First-principles data

Li₂MgSnGe₂ (R3m, No. 160) by r2SCAN → density of states within about 0.2 eV of the Fermi level 0.118 states/eV per atom